DFT results

HgIn4I2Br2 (space group C2/m)
functional: r2SCAN+rVV10
states at Fermi level with spin-orbit coupling: 0.017 per eV per atom

La₂Pd₃Al₄Si (lanthanum palladium aluminum silicide) (space group P4̄m2, #115)
functional: DFT-r2SCAN
electrons per atom (filled shells, Al 3p): 2.1
band centre from the Fermi level (filled shells, Al 3p): -2.82 eV
electrons per atom (filled shells, Si 3p): 2.9
band centre from the Fermi level (filled shells, Si 3p): -3.55 eV

kröhnkite-type Na₂Mn(SO₄)₂·2H₂O
functional: r2SCAN+U
bulk over shear modulus: 2.08
longitudinal sound speed: 5.17 km/s
transverse sound speed: 2.80 km/s
mean sound speed: 3.12 km/s
Debye temperature: 426 K
minimum lattice thermal conductivity: 1.3 W/(m K)

CoZn7 (space group Fm-3m)
functional: DFT-r2SCAN
mean spins with what they induce (Co): 1.08 μB

YMnPdSi2 (space group I-4m2)
functional: DFT-r2SCAN
mean spins with what they induce (Mn): 3.9 μB

intermetallic PaPt₅ (space group F4̄3m, #216)
functional: DFT-r2SCAN
mean Bader charge (Pa): 2.09 e
mean Bader charge (Pt): -0.42 e

intermetallic MnPt₂Au₆ (space group C2/m, #12)
functional: DFT-r2SCAN
net magnetic moment: 0.00 μB/atom

Sr₂MgIr₄Ge₃ (strontium magnesium iridium germanide) (space group P4̄m2, #115)
functional: DFT-r2SCAN
shear modulus: 54.3 GPa
Young's modulus: 143 GPa
Poisson ratio: 0.32
density: 10.4 g/cm³
hydrostatic bulk modulus: 129 GPa
universal anisotropy index: 0.15

intermetallic Sc₁₂Cu₅In (space group Immm, #71)
functional: DFT-r2SCAN
field gradient Vzz (In): 5.15 ×10²¹ V/m²
field gradient's asymmetry (In): 0.53
quadrupole coupling size (In): 96.1 MHz
highest NQR line (In): 15.6 MHz

intermetallic Nb₂Pd₉Au (space group P4/mmm, #123)
functional: DFT-r2SCAN
mean Bader basin volume (Nb): 12.7 Å³
mean Bader basin volume (Pd): 15.7 Å³
mean Bader basin volume (Au): 18.0 Å³

Ba₆N₃Se (space group P2₁/m, #11)
functional: r2SCAN+rVV10
spin polarisation of current: 27 %

CoRuGaGe (cobalt ruthenium gallium germanide) (space group F4̄3m, #216)
functional: DFT-r2SCAN
elastic constant (C11): 273 GPa
elastic constant (C12): 158 GPa
elastic constant (C44): 43.1 GPa

intermetallic Pd₄Pt₇Cu (space group P3̄m1, #164)
functional: DFT-r2SCAN
mean Bader basin volume (Pd): 14.1 Å³
mean Bader basin volume (Pt): 15.9 Å³
mean Bader basin volume (Cu): 10.8 Å³

AgCu₂VSe₄ (silver copper vanadium selenide) (space group P4̄2m, #111)
functional: DFT-r2SCAN
formation energy: -0.52 eV/atom

intermetallic Ni₃Cu₂Ga₈ (space group Cmmm, #65)
functional: DFT-r2SCAN
width of hyperbolic range: 0.00 eV
mean interband ε2 from 800 to 2500 nm: 42

intermetallic ScCoIn (space group Cmcm, #63)
functional: DFT-r2SCAN
mean spins with what they induce (Co): 1.18 μB

K₂CuTaS₄ (potassium copper tantalum sulfide) (space group Fddd, #70)
functional: r2SCAN+rVV10 shifted to the HSE06 gap
refractive index at 589 nm (along a): 2.40
refractive index at 589 nm (along b): 2.22
refractive index at 589 nm (along c): 2.16

C₆H₄Cl₂N₂O₂ (space group P2₁/c, #14)
functional: r2SCAN+rVV10
energy above hull: 400 meV/atom
cohesive energy: 4.75 eV/atom
density: 1.84 g/cm³

C₂₆H₃₀N₂NiO₄P₂S₄ (space group P1̄, #2)
functional: r2SCAN+rVV10
formation energy: -0.18 eV/atom

intermetallic Y₂Pd₃ZnGa₄ (space group P4̄m2, #115)
functional: DFT-r2SCAN
unscreened plasma energy of free electrons: 5.19 eV
least unscreened plasma energy over polarisations: 3.43 eV
lowest plasmon: 13.54 eV
plasmonic quality −ε1/ε2 at 633 nm: 0.99
sunlight absorbed by an opaque piece: 32 %
daylight through a 10 nm film: 42 %

Sc₂Mn₅AlB₂ (scandium manganese aluminum boride) (space group P4/mbm, #127)
functional: DFT-r2SCAN
quadrupole coupling size (Al): 3.15 MHz
highest NQR line (Al): 0.945 MHz
field gradient Vzz (B): -0.46 ×10²¹ V/m²
field gradient's asymmetry (B): 0.12
quadrupole coupling size (B): 0.453 MHz
highest NQR line (B): 0.227 MHz

Zr4Co3Rh (space group Pm)
functional: DFT-r2SCAN
elastic constant (C44): 67.6 GPa
elastic constant (C55): 45.8 GPa
elastic constant (C66): 56.4 GPa
elastic constant (C15): -1.1 GPa
elastic constant (C25): 1.4 GPa
elastic constant (C35): -4.8 GPa

PdY₆As₂Se₃ (space group C2/m, #12)
functional: DFT-r2SCAN
states at the Fermi level per eV per atom of its element (Y 4d): 0.77
states at the Fermi level per eV per atom of its element (Pd 4d): 0.097
states at the Fermi level per eV per atom of its element (As 4s): 0.004
states at the Fermi level per eV per atom of its element (As 4p): 0.076
states at the Fermi level per eV per atom of its element (Se 4p): 0.069

BaNi2Cu3 (space group Cmcm)
functional: DFT-r2SCAN
states at the Fermi level: 0.72 per eV per atom